{"compound": "monoclinic HfO2", "space_group": "P21/c", "system": "Mg on Hf's site next to interstitial H, charge 0, spin 1/2, about C1 symmetry, nucleus: O with 1 H at 1.69 Å, 2 Hf at 2.06 to 2.10 Å and 1 Mg at 2.11 Å, 2.7 Å from the atom with the most spin", "method": "HSE", "remark": "this charge is never the stable one", "oxygen-17 hyperfine interaction tensor eigenvalue closest to zero [MHz]": -2.24, "¹⁷O principal hyperfine coupling constant (middle by magnitude) [MHz]": -2.41, "¹⁷O A-tensor eigenvalue of largest magnitude [MHz]": -20.4, "core-polarization contribution to the ¹⁷O isotropic hyperfine coupling constant [MHz]": 4.86}
{"compound": "NH2- and H-passivated Si(100)-2×1 (one of each per dimer, NH2 lining one side of the row and H the other)", "system": "C atom (in C2H4O2; bonded to 2 O and C, and to Si of the surface) of reacted acetic acid (inserted into a surface Si-Si bond), θ = 0.85 nm⁻²", "method": "r2SCAN ΔSCF on r2SCAN+rVV10 geometries", "remark": "not checked against measurements; other products may be lower", "C 1s binding energy shift relative to C bonded to 2 O and C in gas-phase AcOH [eV]": -3.91, "C 1s chemical shift in the initial-state approximation, referenced to carbon bonded to 2 O and one C in the free AcOH molecule [eV]": -0.80, "final-state contribution to the C 1s core-level shift relative to C bonded to 2 O and C in gas-phase AcOH [eV]": -3.11}
{"compound": "clean W(110)", "system": "surface W atom (bonded to 10 W, and to 2 C and Ru of the adsorbate; 0.1 Å below the adsorbate-free surface's top heavy atom) beside intact adsorbed tricarbonyl(2,3-dimethylbutadiene)ruthenium, θ = 0.88 nm⁻²", "method": "r2SCAN ΔSCF on r2SCAN+rVV10 geometries", "remark": "its lab check passed, but had no case like this; at best metastable, as a reacted form is lower", "W 4f7/2 binding energy (referenced to the Fermi level, calibrated to one measured line) [eV]": 30.91, "binding energy offset of the tungsten 4f7/2 photoemission peak from the substrate's own peak [eV]": -0.48, "W 4f7/2 BE shift from the substrate line (initial-state part only) [eV]": -0.40, "final-state (screening) contribution to the W 4f7/2 binding energy shift from the substrate line [eV]": -0.08}
{"compound": "Ge-Ge bond cleavage in Ge(GeH3)3-GeH3 (a cluster model of germanium) by HF2⁻ in aqueous solution", "system": "adduct-free direct pathway, 1 M etchant, 3 added explicit waters", "method": "PBE0-D3(BJ)/SMD//B3LYP-D4", "remark": "this method missed its lab check; the change with temperature is unreliable; ωB97M-V's barriers for Ge and SiGe are far above those from measured etch rates", "common logarithm of the transition-state theory (TST) rate per bond per second in 1 molar etchant at 80 °C": -14.5}
{"compound": "amorphous SiO2 with a methylated surface, used as a model of SiOCH, having 2.8 Si-CH3 and 1.4 OH per square nanometer", "system": "reaction O-[C4H12NSi]* + MoCl5 → O-MoCl4* + [C4H12NSi]Cl at a full inhibitor layer of bis(dimethylamino)dimethylsilane (bound by SiMe2(NMe2)2 + H* → SiC4H12N* + C2H7N; 0.7 per nm²), A = 1.45 nm², P = 10 Pa", "method": "transition-state theory on r2SCAN+rVV10", "remark": "not checked against measurements; one patch of a glass that a learned potential made; the adsorbed precursor is ionized, so this holds only at about one per cell; the slab may have a lower form; with estimated vibrations", "log10 of the net rate per site in s⁻¹ at 250 °C, for this reaction in the absence of competing ones": -20.4, "log10 of the net rate per site in s⁻¹ at 400 °C, for this reaction in the absence of competing ones": -16.1, "log10 of the net rate per site in s⁻¹ at 550 °C, for this reaction in the absence of competing ones": -13.3}
{"compound": "β-Si3N4(0001) with 6.0 × 10^14 cm⁻² NH2 and 6.0 × 10^14 cm⁻² NH", "system": "etch step (*N)2(*NH)SiF + MeOH(g) → (*N)2SiF(OCH3)···*NH2 (MeOH adding across the Si-N back bond (to *NH)), 1.50 nm² supercell", "method": "r2SCAN+rVV10", "remark": "not checked against measurements", "adsorption energy E_ads prior to reaction, with negative values for exothermic adsorption [eV]": -0.50, "energy of reaction, separated reactants to product [eV]": 0.58}
{"compound": "polar orthorhombic (Pca21) HfO2 with Sc on 6.25% of the cation sites, compensating vacancies on 1.56% of the O sites and uncompensated vacancies on 3.12% of the O sites", "system": "stress-free, one quasi-random Hf30Sc2O61 cell, uniform polarization reversal through the tetragonal structure", "method": "DFT-LDA", "remark": "the same calculation in r2SCAN+rVV10 missed its lab check; real films switch at far lower fields", "intrinsic coercive field from the maximum slope of the switching path, forward [MV/cm]": 15.5, "Ec,int from the path's maximum slope, backward direction [MV/cm]": 12.8}
{"compound": "amorphous InGaZnO4 of low density (5.24 g/cm³)", "system": "O atom (neighbours Zn at 2.00 Å (which has 4 O), In at 2.05 Å (5 O), In at 2.14 Å (5 O), Zn at 2.18 Å (4 O)), defect-free, quenched sample 8", "method": "r2SCAN ΔSCF", "remark": "not checked against measurements; a learned potential made the glass", "EB(O 1s) − ⟨EB(O 1s, defect-free film)⟩ [eV]": -0.12}